Si solute at the Σ9 (111)/(-1-15)[1-10] asymmetric tilt GB in fcc Cu (solute coverage of one atom per 1.00 nm²) was studied in DFT (r2SCAN) (remark: not checked against measurements), where its free-surface segregation energy from a substitutional site in bulk Cu (negative if bound) (solute left where the cleavage finds it) equals -0.36 eV.
Within DFT (r2SCAN), Ta at the coincidence interface of Cu(111) with O-terminated α-quartz SiO2(0001) (one solute atom per 0.66 nm², matched at 4:1 surface cells, rotated by 0°, SiO2 strained by 2.8% and 2.8%) (remark: not checked against measurements; an idealized interface, with no sites tried inside the SiO2; may depend strongly on the coverage; the conductor would break within itself first; the bare oxygen-rich face may have a lower form) is found to have a free-surface segregation energy from a substitutional site in bulk Cu (negative if bound) (solute on the Cu fracture surface) of -0.85 eV.